{"compound": "SnSb2Se5", "space_group": "P1", "method": "r2SCAN", "r2SCAN band gap without spin-orbit coupling [eV]": 1.55}